Computed values

* baddeleyite (zirconium(IV) oxide), O$_\text{i}$–O$_\text{i}$ pair, charge +1, spin 1/2, about C1 symmetry, nucleus: Zr with 8 O at 2.10 to 2.28 Å, 2.22 Å from the atom with the most spin: r2SCAN on HSE06 geometries (remark: the sign means little, as η is near 1) quadrupole coupling eQVzz/h of ⁹¹Zr -29.3 MHz
* HfZrO4 (Pc), Ti on Hf's site, polar orthorhombic phase, Hf and Zr in alternate (001) planes, charge +2, spin 1, about C1 symmetry, nucleus: Zr with 7 O at 2.10 to 2.23 Å, 2.19 Å from the atom with the most spin: DD-PBE0 on HSE06 geometries (remark: not checked against measurements; a lower, rearranged state exists; the sign means little, as η is near 1) quadrupole coupling eQVzz/h of ⁹¹Zr 17.6 MHz